r2SCAN+rVV10 gives CuZn5 (space group P-62m) a volume of 13.2 Å³/atom.